Computed values

compound & system & method & remark & result \\
\hline
missing O atom with 2 H atoms added, near the boundary of amorphous HfO$_2$ on amorphous SiO$_2$ & 2.7 angstroms inside the HfO$_2$ (amorphous) from interface 1 & HISS & one site in one model; the glass itself may hold the carrier; the same calculation in HSE06 missed its lab check & (0/-2) charge transition level above the VBM of amorphous HfO$_2$ 5.55 eV \\
O vacancy in the vicinity of the a-Al$_2$O$_3$/a-HfO$_2$ interface & layer: amorphous HfO$_2$, distance from interface 1: 3.0 Å, bonded atoms: 3 Hf & r²SCAN & one site in one model; a metastable level in HSE06; not converged with the cell's size; a lower structure may be missing; the same calculation in HSE06 missed its lab check & (+2/+1) charge transition level above the VBM of amorphous HfO$_2$ 3.30 eV \\